DFT (r2SCAN) gives orthorhombic Zn4AlPS4 [Imm2] an average electron effective mass of 0.22 m0.